Computed values

| Formula | Symmetry | System | Method | Lattice constant a [Å] | Lattice constant c [Å] | Density [g/cm³] | Mean distance to the nearest neighbour [Å] | Shortest distance from Ga to its first shell of neighbours [Å] | Longest distance from Ga to its first shell of neighbours [Å] |
|---|---|---|---|---|---|---|---|---|---|
| Ga3Al3N4P2 | P3m1 | -1.5% uniaxial strain along [11-20] | r2SCAN | 3.351 | 16.76 | 4.199 | 2.002 | 1.976 | 2.207 |